Task: estimate the r²SCAN+rVV10 result for HfO2:Cr (Pca2₁, 18.8% cation-site substitution, 4.69% of O sites vacant for charge balance) (stress-free, one quasi-random Hf26Cr6O61 cell).
Answer: average Born effective charge of Cr 3.35 e, average Born effective charge of Hf 5.16 e and average Born effective charge of O -2.53 e

Q: What does HSE06+rVV10 on r²SCAN+rVV10 geometries give for one Sn atom on free-standing monolayer 1H-MoS2 with three empty S columns about one ring (where it lands, in a periodic sheet of 75 atoms)?
A: The highest occupied molecular orbital (HOMO) energy with respect to the vacuum on the atom's side of the sheet is -6.14 eV and the LUMO level, with the atom-side vacuum level as zero is -4.78 eV.

Q: What does PBE0-D3(BJ)//ωB97X-D3(BJ) give for dissociative ionization of gas-phase SnCl2(OH2) by electron impact to give SnCl(OH2)⁺ + Cl + 2e⁻ (remark: not checked against measurements)?
A: The 0 K thermochemical threshold energy is 10.47 eV.

Task: estimate the ωB97M-V without VV10//ωB97X-D3(BJ) result for gaseous In(NMe2)2 (name: bis(dimethylamido)indium) (remark: not checked against measurements).
Answer: static electronic polarizability (αxx + αyy + αzz)/3 19.2 Å^3

Q: What does DFT (r2SCAN) give for cation–anion co-doped tetragonal Hf0.5Zr0.5O2 (P42/nmc) with Ga on 6.25% of cation sites and F on 3.12% of anion sites (stress-free, one quasi-random Hf15Zr15Ga2O62F2 cell) (remark: the same calculation in r2SCAN+rVV10 missed its lab check; the tetragonal cell is distorted, and is tetragonal only on average; the cell is held, and may deform if free)?
A: The εr^S (static, mean) is 39.6, the smallest principal component of the clamped static dielectric tensor is 18.7, the intermediate principal static κ at fixed strain is 42.2 and the highest principal static k value at fixed strain is 57.8.

Q: What does harmonic transition-state theory on optB88-vdW//rev-vdW-DF2 give for the reaction Ru(Cp)* → Ru(cyclo[CCHCHCHCH])* + H* on Ru(0001) precovered with 3.9 N per nm² (1.02 nm² cell) (remark: the same calculation in rev-vdW-DF2 missed its lab check on clean surfaces' barriers; the layer rearranges into a higher form than its reference, and a lower one may exist; the search may have missed a lower arrangement of the layer)?
A: The log10 kf(200 °C) in s⁻¹ is 0.3, the log10 kf(300 °C) in s⁻¹ is 2.4, the log10 kf(400 °C) in s⁻¹ is 3.9 and the log₁₀(k_−1/s⁻¹), reverse step, per site with θ = 1 for each reacting adsorbate, T = 300 °C is 9.3.

Task: estimate the r²SCAN+rVV10 result for the reaction O-H* + MoO2Cl2 → O-MoO2Cl* + HCl at a full inhibitor layer of tris(dimethylamino)(methyl)silane (bound by SiMe(NMe2)3 + H* → SiC5H15N2* + C2H7N; 1.4 per nm²) on amorphous SiO2 with 4.1 OH per 100 Å² of surface (1.45 nm² cell) (remark: one patch of a glass that a learned potential made; the slab has a lower form).
Answer: dTS(H–Cl), reacting atoms 1.79 Å, dTS(Mo–O), reacting atoms 2.13 Å, shortest of 3 reacting O–H distances in the TS geometry 1.04 Å, longest reacting O–H distance at the TS (of 3) 1.43 Å and dTS(Mo–Cl), reacting atoms 2.54 Å

Task: estimate the DFT (r2SCAN) result for an O atom (bonded to 1 In, 1 Ga and 2 Zn; to 1 Ga and 2 Zn without the defect; 2.69 Å from the defect) at interstitial H (charge -1; as a hydroxyl; nearest metals Zn at 2.3 Å, Ga at 2.3 Å, Zn at 2.6 Å, Zn at 2.7 Å and In at 2.7 Å) in amorphous InGaZnO_x (In/Ga/Zn molar ratio 4/2/3) (remark: such values missed their lab check; a learned potential made the glass; metals trap two of the electrons, and in HSE06 such forms are almost never as stable as charge +1).
Answer: C_Q(¹⁷O) 2.37 MHz and quadrupole asymmetry parameter η 0.13

Q: What does r²SCAN+rVV10 give for a free-standing (101) film of 16 cation layers cut from polar orthorhombic (Pca21) ZrO2 (polar axis c, bare, faces named by its polarization as cut) (remark: not checked against measurements; the film left that phase as it relaxed, and what it became depends on the search)?
A: The average bond length in cation layer 7 from the positive polar surface is 2.156 Å, the average bond length in cation layer 8 from the positive polar surface is 2.154 Å, the average bond length in cation layer 9 from the positive polar surface is 2.154 Å, the average bond length in cation layer 10 from the positive polar surface is 2.156 Å, the average bond length in cation layer 11 from the positive polar surface is 2.150 Å and the average bond length in cation layer 12 from the positive polar surface is 2.156 Å.

Q: What does r²SCAN+rVV10//rev-vdW-DF2 give for the surface reaction AlCl(ads) → Al(ads) + Cl(ads) on Mo(110) (remark: the same calculation in rev-vdW-DF2 missed its lab check)?
A: The activation barrier relative to the adsorbed reactant is 0.33 eV and the Ea,app (from the gas-phase reactant) is -2.86 eV.

Q: What does r²SCAN+rVV10 with HSE06 band edges give for a Fe atom occupying a Ge lattice site (FeGe) in α-GeTe (remark: this method missed its lab check)?
A: The highest stable defect charge state is 0.00 e and the lowest thermodynamically stable charge state is -1 e.

Task: estimate the r²SCAN+rVV10 result for the reaction AsH2C(CH3)3(g) → AsHC(CH3)3* + H* (dissociative adsorption) at facing atoms of two dimer rows (bare Si and bare Si) on clean 2×1-reconstructed Si(001) (2.36 nm² cell) (remark: not checked against measurements; a state with two lone dangling bonds may have a lower, spin-polarized form).
Answer: reaction energy relative to the separated reactants -2.54 eV